1. RbMn3CrO8 [P2/m]: r2SCAN+rVV10 (remark: the magnetic order is undecided) highest magnetic moment on any atom 2.50 Bohr magnetons, saturation magnetization 0.37 T, E(lowest non-FM order) − E(FM) -9 meV per magnetic atom
2. tetragonal Ag2BaSe2 [I4/mmm]: r²SCAN formation energy per atom -1.0 eV/atom
3. rhombohedral V2WRu9 [R3m]: r²SCAN formation energy per atom -0.1 eV/atom
4. monoclinic BaLaNbVO6 [Pc]: r²SCAN highest magnetic moment on any atom 1.89 Bohr magnetons, saturation magnetization 0.00 T, E(lowest non-FM order) − E(FM) -70 meV per magnetic atom
5. tetragonal copper(I) bromide [P4/nmm]: r²SCAN area-normalized exfoliation energy 4.4 meV Å⁻²
6. Al4SiAs2S [I-42m]: HSE06+D3 calculated direct gap E_g^dir 2.03 eV, calculated density 3.06 g/cm3
7. cubic CaCoO2 [Fd-3m]: r2SCAN+U highest magnetic moment on any atom 2.65 Bohr magnetons
8. rhombohedral Ra2MnCl6 [R-3]: r2SCAN+U volume per atom 28 Å³ per atom
9. trigonal RbNaCu6S4 [P-3m1]: r²SCAN high-frequency dielectric constant ε_∞ (r2SCAN) 5.56
10. monoclinic Li4OsO5 [C2/c]: r²SCAN total magnetic moment per atom 0.0 μB per atom
11. trigonal NaLu3MnF12 [P3]: r²SCAN (remark: the magnetic order is undecided) highest magnetic moment on any atom 4.39 Bohr magnetons, saturation magnetization 0.29 T, E(lowest non-FM order) − E(FM) 0.0 meV per magnetic atom
12. CsNbB2O6 [Pmn21]: r²SCAN calculated VBM–CBM gap 3.8 eV